Computed values

Crystal	Symmetry	System	Theory	Remark	Result
cubic Co$_{4}$CuTa	F-43m	-	PBEsol+DMFT	-	theoretical E$_{g}$ 0.00 eV
tetragonal Ga$_{5}$CoLa	P4/mmm	-	HSE06	-	cell volume per atom 18.4 Å³ per atom
rhombohedral Cr$_{3}$VS$_{6}$	R-3	-	MACE-MPA-0 (machine-learned potential)	not the ground state	ΔE$_{f}$ -0.76 eV atom⁻¹
triclinic ordered InAl$_{0.5}$Ga$_{0.5}$Se$_{3}$	P1	-	r²SCAN	-	cell volume per atom 27.7 Å³ per atom
tetragonal Sc$_{2}$SbSe	P4/mmm	same cell size and shape as In$_{2}$SbSe	MS-B86bl	-	near-Fermi-level density of states (DOS, window half-width ≈ 0.2 eV) 0.560 states/eV per atom; average electron speed at the Fermi level 4.682 10⁵ m/s
rhombohedral ordered In$_{0.2}$Al$_{0.8}$P$_{0.4}$Sb$_{0.6}$	R3m	under an applied pressure of 4 GPa	PBEsol	-	theoretical min. direct gap 0.383 eV
trigonal Nb$_{4}$Ti$_{2}$C$_{3}$	P-3m1	-	HSE06	-	cell volume per atom 13.6 Å³ per atom
HfMoSn2S8	C2/m	-	r²SCAN	-	near-Fermi-level density of states (DOS, window half-width ≈ 0.4 eV) 0.434 states/eV per atom
tetragonal Sn$_{2}$AlMgBa	I-4m2	+1.5% shear, axes [001] and [100]	LDA (VWN)	-	near-Fermi-level density of states (DOS, window half-width ≈ 0.2 eV) 0.410 states/eV per atom
orthorhombic NiRuW$_{2}$	Pmm2	uniaxial strain ε = -1% along [001]	PBEsol	-	cell volume per atom 13.7 Å³ per atom
monoclinic BiSc$_{2}$S$_{4}$	C2/m	-	vdW-DF2	-	near-Fermi-level density of states (DOS, window half-width ≈ 0.2 eV) 0.297 states/eV per atom
tetragonal Al$_{2}$GaCuCa	I4mm	-	r²SCAN	-	room-temperature resistivity 9.1 uOhm cm
rhombohedral HgNa$_{4}$Sb$_{2}$	R-3m	-	AK13	-	harmonic mean of the directional hole effective masses 1.050 mₑ
orthorhombic manganese phosphide	Cmcm	-	PBEsol+SOC	-	near-Fermi-level density of states (DOS, window half-width ≈ 0.2 eV) 0.762 states/eV per atom
monoclinic ordered Rb$_{0.5}$Li$_{0.5}$O$_{3}$	C2/m	-	r²SCAN	-	ΔE$_{f}$ -0.49 eV atom⁻¹
NbIr3	Pm-3m	+0.75% biaxial strain in the (001) plane	SevenNet-l3i5 (machine-learned potential)	-	E$_{strained}$ − E$_{unstrained}$ 1.914 meV atom⁻¹; ⟨σ$_{∥}$⟩ (tension positive) 2.647 GPa